1. rhombohedral Y5Zr3N8(10-11) slab (space group #166), half a layer of Y2Zr2 termination above 4 N: r²SCAN work function 3.6 eV
2. CuNiF5 (space group P-1), (01-1) surface, ending in F over F and CuNiF: r²SCAN work function 8.6 eV
3. HfCr2 (space group Fd-3m), (110) surface, ending in half a plane of Cr over HfCr: r²SCAN work function 3.9 eV
4. tetragonal MgZr2Ag(100) slab (space group #99), half a layer of ZrAg termination above MgZr: r²SCAN work function 3.5 eV
5. Bi-IV(101) slab (space group #64), Bi termination above Bi and Bi: r2SCAN+rVV10 work function 4.0 eV [experimental value: Bi (R-3m): work function 4.4 eV (average over several experimental determinations)]
6. tetragonal SrMg2PtAu(001) slab (space group #107), half a layer of Au termination above 2 Mg: r²SCAN work function 3.9 eV
7. orthorhombic ZrIr(021) slab (space group #63), ZrIr termination above Zr: r²SCAN work function 3.6 eV
8. CaBe2Ge2-type SrPd2Sb2(101) slab, half a layer of Sr termination above half a layer of Sr and PdSb: r²SCAN work function 3.0 eV
9. monoclinic Fe3Ir8(113) slab (space group #12), Fe3Ir8 termination above Fe3Ir8: r²SCAN work function 5.2 eV
10. monoclinic Sr3Zn3Al(010) slab (space group #12), Sr3Zn3Al termination above Sr3Zn3Al: r²SCAN work function 3.0 eV
11. antiperovskite Sr3SnO(111) slab (space group #221), Sr3Sn termination above O: r2SCAN+rVV10 work function 3.1 eV
12. trigonal GdAl2Si2(10-11) slab (space group #164), Al termination above Si: r²SCAN work function 3.5 eV